Calculated properties

baddeleyite-type hafnium(IV) oxide, vacancy–hydrogen complex (Va_Hf–Hᵢ), total magnetic moment 1 μB for q = -2 and 0 μB for q = -3 | HISS (remark: one charge is never the lowest (negative U); the host also self-traps holes; from an extrapolated curve; such barriers missed their lab check, and real ones can be far lower) | classical capture barrier from the configuration-coordinate curves (hole capture at charge -3): 0.10 eV
α-gallium mononitride, beryllium–vacancy complex (Be_Ga–Va_N), total magnetic moment 1 μB for q = +1 and 0 μB for q = 0 | r²SCAN (remark: one charge is never the lowest (negative U); such barriers missed their lab check, and real ones can be far lower) | classical capture barrier from the configuration-coordinate curves (electron capture at charge +1): 0.34 eV | classical capture barrier from the configuration-coordinate curves (hole capture at charge 0): 0.06 eV
β-Ga2O3 (space group C2/m), Hf on Ga's site next to a vacancy of Ga, on the Ga site with 4 O neighbours at a mean 1.84 Å and the Ga site with 4 O neighbours at a mean 1.84 Å, net spin 2 μB at charge +2 and 1 μB at charge +1 | HISS (remark: one charge is never the lowest (negative U); the pair isn't bound at some charges; the carrier changes its orbital on the way; one vibration describes it poorly; the host also self-traps holes; from an extrapolated curve; such barriers missed their lab check, and real ones can be far lower) | classical capture barrier from the configuration-coordinate curves (hole capture at charge +1): 0.01 eV
HfZrO4 (space group Pc), Sc on Hf's site, net spin 1 μB at charge 0 and 0 μB at charge -1 | DD-r2SCAN (remark: the same atoms are lower as another defect; the host also self-traps holes; from an extrapolated curve; such barriers missed their lab check, and real ones can be far lower) | classical capture barrier from the configuration-coordinate curves (hole capture at charge -1): 0.00 eV | Marcus capture barrier (hole capture at charge -1): 0.00 eV